DFT results

AlLa$_{3}$O$_{6}$ (Cmc2$_{1}$, orthorhombic), (010) surface plane, outermost layer 2 O, subsurface O, from the bulk band edges by r²SCAN → ionization energy 5.70 eV
CuMg$_{9}$O$_{10}$ (C2/m, monoclinic), (30-1) surface plane, outermost layer CuMg$_{9}$O$_{10}$, subsurface CuMg$_{9}$O$_{10}$, from the bulk band edges by HSE06 → ionization energy 5.16 eV
Ce3AlTiS7 (P63), (10-11) surface, ending in AlS over half a plane of S, half a plane of S and Ce, from the bulk band edges by r²SCAN → ionization energy 3.78 eV
alpha-F$_{4}$Mn, (211) surface plane, outermost layer F, subsurface F and 3 F, from the bulk band edges by HSE06 → ionization energy 11.52 eV
Ba$_{3}$IrLaO$_{6}$ (R-3c, rhombohedral), (10-11) surface plane, outermost layer half a layer of Ir, subsurface O, from the bulk band edges by r²SCAN → ionization energy 3.24 eV
Ba3SrCa2Te6 (C2/m), (512) surface, ending in BaCaTe2 (out of Ba3SrCa2Te6) over Ba3SrCa2Te6, from the bulk band edges by HSE06 → ionization energy 4.75 eV
β-OsP$_{4}$ (P-1, triclinic), (111) surface plane, outermost layer P, subsurface P and Os, from the bulk band edges by HSE06 → ionization energy 5.62 eV
Ge$_{5}$Si$_{11}$ (P1, triclinic), (010) surface plane, outermost layer Ge, subsurface Si and Ge, from the bulk band edges by HSE06 → ionization energy 5.14 eV
HfO$_{4}$V (I4$_{1}$md, tetragonal), (310) surface plane, outermost layer 2 O, subsurface O, O, HfV and 2 O, from the bulk band edges by r²SCAN+U → ionization energy 6.02 eV
MgSe$_{2}$Zn (P3m1, trigonal), (11-20) surface plane, outermost layer MgSe2Zn, subsurface MgSe2Zn, from the bulk band edges by r²SCAN+rVV10 → ionization energy 6.16 eV
CuO$_{2}$Sr (Cmcm, orthorhombic), (111) surface plane, outermost layer O, subsurface Cu, from the bulk band edges by r²SCAN → ionization energy 4.06 eV
K2PtCl6-type Cl$_{6}$Rb$_{2}$Zr, (331) surface plane, outermost layer 2 Cl (out of RbCl$_{3}$), subsurface RbCl (out of RbCl$_{3}$) and Zr, from the bulk band edges by HSE06 → ionization energy 8.12 eV